Computed values

Calculations on Al2AgTi in P-6m2, no. 187 with PBEsol yield a K0 of 115 GPa.